At the PBEsol ΔSCF on r2SCAN geometries level, the magnesium–silicon complex (MgSi–SiC) in 4H-silicon carbide (4H polytype, charge 0, on the Si site with 4 C at 1.88 to 1.89 Å and the C site with 4 Si at 1.89 Å, atom: Mg with 4 C at 2.02 to 2.25 Å and 4 Si at 2.44 to 2.55 Å, part of the defect) (remark: such values missed their lab check, which had only other elements; the frozen core may make Mg's shifts 10 to 20% too large) shows a Mg 2p binding energy minus that of magnesium substituting for silicon in charge state -2 of 1.41 eV.
According to r2SCAN ΔSCF, the magnesium–nitrogen complex (MgZr–NO) in monoclinic zirconium dioxide (charge +3, on the O site with 3 Zr at 2.05 to 2.16 Å, atom: Mg with 6 O at 1.96 to 2.24 Å, part of the defect) (remark: such values missed their lab check, which had only other elements; the frozen core may make Mg's shifts 10 to 20% too large) has a Mg 2p binding energy minus that of magnesium substituting for zirconium in charge state -2 of 1.03 eV, an initial-state term of ΔEB(Mg 2p) (reference: Mg on the Zr site, defect charge -2) of 1.15 eV and a core-hole screening contribution to the Mg 2p binding-energy shift with respect to substitutional Mg_Zr with charge -2 of -0.12 eV.